Simulation summary

1. amorphous InGaZnO4 of low density (5.24 g/cm³), In atom (neighbours O at 2.07, 2.08 and 2.15 Å; nearest metal Ga at 2.93 Å; 1.99 Å from the defect) with the most spin in its sphere at an O vacancy with one H 2.5 Å away (charge 0; as H on metal; the missing O was bonded to 1 In, 1 Ga and 1 Zn; the metals nearest to the vacant site are In at 2.0 Å, Zn at 2.2 Å, In at 2.6 Å, Ga at 3.1 Å and Zn at 3.1 Å): LAK on r2SCAN geometries (remark: a learned potential made the glass; this form is never the stable one in HSE06) s contribution to the local spin moment in the PAW sphere 0.142 electrons, on-site p spin magnetisation within the PAW radius 0.126 electrons, d-orbital spin population in the atom's PAW sphere -0.006 electrons